Computed values

Crystal & Space group & Case & Theory & Result \\
\hline
Zr6RhSn & Pm-3 & - & PBEsol & D(E) averaged from about 0.2 eV below to about 0.2 eV above E_F 1.199 states/eV per atom \\
CuInIrZr & F-43m, cubic & - & LDA & D(E) averaged from about 0.2 eV below to about 0.2 eV above E_F 0.714 states/eV per atom; average Fermi velocity 3.699 10⁵ m/s \\
ZrTa2W & P4/mmm & - & MS-PBEl & D(E) averaged from about 0.2 eV below to about 0.2 eV above E_F 1.267 states/eV per atom; average Fermi velocity 4.128 10⁵ m/s \\
InTe & Fm-3m, cubic & +2.4% (111) biaxial strain & PBEsol & D(E) averaged from about 0.2 eV below to about 0.2 eV above E_F 0.478 states/eV per atom; average Fermi velocity 9.614 10⁵ m/s; average in-plane normal stress (+ tensile, − compressive) 1.382 GPa \\